[GGA-PBEsol] Rh4Zn3Sb in I4/mmm, Pb substituting for Sb, 1 in 4: DOS within ~0.4 eV of EF = 0.271 states/eV per atom
[TASK] BeZnSe2 in Pmc21, (010) surface, 13.2 Å film: ionisation energy = 5.9 eV